N_O with added F near the a-Al₂O₃/a-InGaZnO₄ interface (2.5 Å into the a-InGaZnO₄ from interface 1) was studied in HSE06 hybrid DFT (remark: one site in one model; a metastable level; the glass itself may hold the carrier; includes a wider rearrangement of the stack; an unsure charge correction; this method missed its lab check), where its transition level above valence band of amorphous InGaZnO4 (0/-1) equals 1.79 eV.
Within TASK, an O vacancy with added NH near the interface of amorphous SiO2 on amorphous InGaZnO4 (model 2) (1.3 Å into the amorphous InGaZnO4 from interface 2) (remark: one site in one model; a metastable level in HSE06; the glass itself may hold the carrier; the same calculation in HSE06 missed its lab check) is found to have a transition level above valence band of amorphous InGaZnO4 (+1/0) of 0.28 eV.
Within TASK, hydrogen interstitial close to the amorphous HfO₂/amorphous InGaZnO₄ interface (depth of 1.9 Å in amorphous InGaZnO₄ from interface 1, 1 O neighbor(s) in charge state +1, 1 O neighbor(s) in charge state -1) (remark: one site in one model; a metastable level in HSE06; the glass itself may hold the carrier; the H stays a proton, with its electrons on the stack's own atoms; a charge may be bound only by the small cell; the same calculation in HSE06 missed its lab check) is found to have a transition level above valence band of amorphous InGaZnO4 (0/-1) of 2.46 eV.